First-principles data

Task: estimate the r2SCAN, from the Fermi surface result for NbCuAl (space group Amm2, #38).
Answer: average plasma frequency 2.29 eV